DFT results

When the (010) surface of TiCoNi4Al4 in Cm (4.1 Å film) is calculated with r²SCAN+rVV10, the density of states within about 0.2 eV of the Fermi level is 0.683 states/eV per atom.
When the (11-20) surface of GaAl2As3 in P3m1 (6.0 Å film) is calculated with PBEsol+D3(BJ), the calculated band gap is 0.32 eV.
When In incorporated on the Au sublattice (site 1 of 2) in Au$_{3}$Ag in I4/mmm (site fraction 1/24) is calculated with r2SCAN, the density of states within about 0.4 eV of the Fermi level is 0.269 states/eV per atom.
We ran PBEsol on the (100) facet of LaNiGe in P4/nmm (6.3-Å-thick slab) and found that its surface energy is 1.16 J/m2.
When the (001) facet of CaO$_{2}$ in Immm (6.8-Å-thick slab) is calculated with optB88-vdW, the ionization energy is 3.98 eV.
When a neutral O interstitial in FrHO in Cmc21 (36-atom cell) is calculated with PBEsol, the net spin moment of the cell is 2 μB and the largest spin moment on one atom is 1.148 μB.
When the (001) surface of tolovkite (IrSbS) in P213 (12.1 Å film) is calculated with r2SCAN, the surface energy is 1.25 J/m2.
When a Cd substitutional in fcc Fe (site fraction 1/27) is calculated with BEEF-vdW, the substitution energy is 1.22 eV.
When Hf substituting for Nb in monoclinic AlNbO4 in C2/m (1 in 6) is calculated with TASK, the net spin moment of the cell is 1.002 μB and the largest spin moment on one atom is 0.648 μB.
When the (110) facet of ScTiIrNi in F$\bar{4}$3m (4.4-Å-thick slab) is calculated with HSE06 (remark: doubtful: it includes the strain energy of another functional's geometry), the surface energy is 1.50 J/m2.
In experiments on undoped ZnSnP2 (chalcopyrite, I-42d), the band gap is 1.45 eV. We ran HSE06 on Si incorporated on the Zn sublattice in ordered chalcopyrite ZnSnP$_{2}$ (site fraction 1/8) and found that its calculated widest gap near the Fermi level is 0.976 eV and its calculated gap between filled and empty levels is 0.000 eV.
We ran vdW-DF3-opt1 on HfZr$_{3}$O in Pm$\bar{3}$m and found that its volume is 18.2 Å³/atom.